[ωB97X-D3(BJ)] the transition state of the gas-phase protolysis Si(OCH3)4 + HI → SiI(OCH3)3 + CH3OH, singlet path: magnitude of the imaginary frequency = 71 cm-1, total Hirshfeld charge on the first reactant's atoms = 0.12 e
[ωB97X-D3(BJ)] transition state of the gas-phase protolysis Al(CH3CH(CH3)O)(CH3)2 + HBr → Al(CH3CH(CH3)O)(CH3)Br + CH4, singlet path: magnitude of the imaginary frequency = 589 cm-1, total Hirshfeld charge on the first reactant's atoms = -0.05 e
[ωB97X-D3(BJ)] the transition state of the gas-phase protolysis HfI4 + (CH3)2NNH2 → Hf(CH3N(CH3)NH)I3 + HI, singlet path, step 1 of 2: magnitude of the imaginary frequency = 51 cm-1, total Hirshfeld charge on the first reactant's atoms = -0.40 e
[ωB97X-D3(BJ)] the transition state of the gas-phase abstraction Ru(Me-amd)2(CO)2 + OH → Ru(CH3NC(CH2)NCH3)(Me-amd)(CO)2 + H2O, doublet path; Me-amd: N,N'-dimethylacetamidinate: magnitude of the imaginary frequency = 1092 cm-1, total Hirshfeld charge on the first reactant's atoms = 0.08 e, net spin population on the first reactant's atoms = 0.37
[ωB97X-D3(BJ)] transition state of the gas-phase oxidative addition Ir(Me-amd)(CO)2 + Si2H6 → Ir(Me-amd)(SiH3)2(CO)2, singlet path; Me-amd: N,N'-dimethylacetamidinate: magnitude of the imaginary frequency = 206 cm-1, total Hirshfeld charge on the first reactant's atoms = 0.16 e
[ωB97X-D3(BJ)] transition state of the gas-phase protolysis Nb(N(CH3)2)5 + CH3OH → Nb(N(CH3)2)4(CH3O) + HN(CH3)2, singlet path: magnitude of the imaginary frequency = 653 cm-1, total Hirshfeld charge on the first reactant's atoms = 0.03 e
[ωB97X-D3(BJ)] transition state of the gas-phase oxidative addition Ir(hfac)(CO) + H2O → IrH(hfac)(OH)(CO), singlet path; hfac: hexafluoroacetylacetonate: magnitude of the imaginary frequency = 1157 cm-1, total Hirshfeld charge on the first reactant's atoms = 0.04 e